| Compound | Space group | System | Method | Remark | r2SCAN+vdW average phonon linewidth-to-frequency ratio at 300 K [%] |
|---|---|---|---|---|---|
| ZnAl₂S₄ | P3̄m1 | - | Boltzmann equation in r²SCAN+rVV10 | - | 8.5 |
| BaAg2GeS4 | I222 | - | Boltzmann equation in r²SCAN+rVV10 | - | 10.7 |
| AgHg2InSe4 | I-42m | temperature: 300 | Boltzmann equation in r²SCAN+rVV10 | - | 9.8 |
| AuSn₅Se₄ | I4/mmm | - | Boltzmann equation in r²SCAN+rVV10 | - | 10.3 |
| RbAg₂AsS₄ | I222 | - | Boltzmann equation in r²SCAN+rVV10 | - | 20.8 |
| As₂SO₆ | P2₁2₁2 | - | Boltzmann equation in r²SCAN+rVV10 | - | 14.6 |
| beta-As₂Te₃ | - | - | Boltzmann equation in r²SCAN+rVV10 | relaxed again to a volume 9% larger than its try's | 43.3 |
| Ag2Se | Pnma | - | Boltzmann equation in r²SCAN+rVV10 | - | 15.1 |